Simulation summary

crystal	space group	case	method	remark	defect formation energy [eV]
Mg2Ge	P31m	neutral H interstitial, 27-atom cell, Ge-rich	rev-vdW-DF2	doubtful: it includes the strain energy of another functional's geometry	0.4
Hf4VC5	I4/mmm	neutral V-on-Hf antisite (site 1 of 2), 50-atom cell, from the pure elements	r2SCAN	-	1.2
Al3 As1 Ga5 Sb7	Pmm2	neutral Ga-on-Al antisite (site 2 of 3), 32-atom supercell, referenced to the pure elements	PBEsol	-	0.0
Ga1 Mg3	P-6m2	neutral Ga vacancy, Mg-rich limit, 48-atom supercell	r2SCAN	doubtful	0.1
Au3 La2 Pd2	C2/m	neutral B interstitial, 28-atom supercell, referenced to the pure elements	r2SCAN	-	1.5
Hf2Ta2C3	P-1	neutral C interstitial, 35-atom cell, from the pure elements	PBEsol	doubtful: it relaxed to a cell whose proportions differ from the given one's by over 8%	-1.1
As1 Be1 Na1	P6<sub>3</sub>/mmc	neutral As interstitial, 54-atom supercell, referenced to the pure elements	r2SCAN	-	1.8
WPd12	Im-3	neutral Pd vacancy, 26-atom cell, W-rich	r2SCAN	-	1.4
O4 Pb1 Ti1	I4<sub>1</sub>md	neutral Ti vacancy, 24-atom supercell, referenced to the pure elements	HSE06	doubtful: it includes the strain energy of another functional's geometry	16.9
Ag4 As3 Ba2 Sb1	P-4m2	neutral Ag vacancy (site 3 of 3), 30-atom supercell, referenced to the pure elements	SevenNet-0 (machine-learned potential)	-	-0.2
Al8 Ir2 Mo1	Immm	neutral Mo vacancy, 44-atom supercell, referenced to the pure elements	PBEsol	-	1.1
Co1 Cr1 Pt2	P4/mmm	neutral Co vacancy, 32-atom supercell, referenced to the pure elements	SevenNet-l3i5 (machine-learned potential)	-	0.9
Hg1 Li2 Se4 Si1	I-42m	neutral Hg-on-Si antisite, 32-atom supercell, referenced to the pure elements	SevenNet-l3i5 (machine-learned potential)	-	2.3
Hf9 O3 Re4	P6<sub>3</sub>/mmc	neutral Re interstitial, 32-atom supercell, referenced to the pure elements	PET-OMAD-S (machine-learned potential)	-	0.9
Al2 Ca3 Ga4	C2/m	neutral Al-on-Ca antisite (13-fold site), 27-atom supercell, referenced to the pure elements	TM	doubtful: it includes the strain energy of another functional's geometry	2.1
Ru1 Sc4 Zn1	P4/mmm	neutral Zn-on-Ru antisite, 24-atom supercell, referenced to the pure elements	PBEsol	-	0.6
Mg1 Nb2 O8 Zr1	C2	neutral Mg-on-Nb antisite (site 2 of 2), 24-atom supercell, referenced to the pure elements	HSE06	doubtful: it includes the strain energy of another functional's geometry	8.9
Mg3Y3PtCuZn	P3	neutral Mg interstitial, 27-atom cell, from the pure elements	WC	doubtful: it includes the strain energy of another functional's geometry	1.8
C15 ZrMo2	Fd-3m	neutral Zr vacancy, 24-atom cell, Zr-rich	WC	doubtful: it includes the strain energy of another functional's geometry	5.7
Ag5 Al3	Cm	neutral H interstitial, Ag-rich limit, 32-atom supercell	PBEsol	-	0.8
As1 B3 N2	I-4m2	neutral N interstitial, 30-atom supercell, referenced to the pure elements	WC	doubtful: it includes the strain energy of another functional's geometry	1.0
KBiO3	Pn-3	neutral K vacancy (3-fold site), 60-atom cell, from the pure elements	SCAN+rVV10	doubtful: it includes the strain energy of another functional's geometry	5.1
Ga3 Ge1 Pd4 Y2	P-4m2	neutral Pd vacancy (site 3 of 3), 30-atom supercell, referenced to the pure elements	HSE06	doubtful: it includes the strain energy of another functional's geometry	1.8
Al2 As6 Ga5 P1	I-4m2	neutral Ga vacancy (site 1 of 3), 28-atom supercell, referenced to the pure elements	PET-OMat-S (machine-learned potential)	-	3.2